First-principles data

According to G₀W₀@HSE06, Ge2S6V3 (R-3) (start: HSE06) has a QP energy gap Eg from HSE06-based G0W0 of 2.27 eV, a minimum direct quasiparticle gap within a single spin channel (G_0W_0, HSE06 starting point) of 2.34 eV, a CBM exchange splitting (G0W0, HSE06 starting point) of 0.00 eV and an energy separation between spin-up and spin-down valence band maxima from one-shot GW on HSE06 of 0.00 eV. At the G₀W₀@HSE06 level, FeO3V (R-3) (start: HSE06) shows a QP energy gap Eg from HSE06-based G0W0 of 1.64 eV, a minimum direct quasiparticle gap within a single spin channel (G_0W_0, HSE06 starting point) of 1.81 eV, a CBM exchange splitting (G0W0, HSE06 starting point) of 1.90 eV and an energy separation between spin-up and spin-down valence band maxima from one-shot GW on HSE06 of 2.02 eV.